Calculated properties

Calculations on the 99Ru Mössbauer effect in C25H32F6NO2PRu (P1) with r2SCAN+rVV10 yield a chemical isomer shift of Ru relative to ruthenium metal of -0.61 mm/s, a Mössbauer quadrupole coupling of ruthenium of 0.45 mm/s, a zz component of the Ru electric-field-gradient tensor in its principal axis system of 5.77 ×10²¹ V/m² and an electric field gradient asymmetry η at the ruthenium nucleus of 0.55. With r²SCAN, we obtain for the 99Ru Mössbauer effect in RuSrPF (P4/nmm) a chemical isomer shift of Ru relative to ruthenium metal of -0.37 mm/s, a Mössbauer quadrupole coupling of ruthenium of 0.40 mm/s, a zz component of the Ru electric-field-gradient tensor in its principal axis system of 5.17 ×10²¹ V/m² and an electric field gradient asymmetry η at the ruthenium nucleus of 0.00. With r²SCAN, we obtain for the 99Ru Mössbauer effect in Ir4RuNb5 (P4/mmm) a chemical isomer shift of Ru relative to ruthenium metal of 0.11 mm/s, a Mössbauer quadrupole coupling of ruthenium of 0.62 mm/s, a zz component of the Ru electric-field-gradient tensor in its principal axis system of 8.04 ×10²¹ V/m² and an electric field gradient asymmetry η at the ruthenium nucleus of 0.00. Calculations on the 99Ru Mössbauer spectrum of RuPS (P21/c) with r²SCAN yield a chemical isomer shift of Ru relative to ruthenium metal of -0.29 mm/s, a Mössbauer quadrupole coupling of ruthenium of -0.75 mm/s, a zz component of the Ru electric-field-gradient tensor in its principal axis system of -9.68 ×10²¹ V/m² and an electric field gradient asymmetry η at the ruthenium nucleus of 0.11.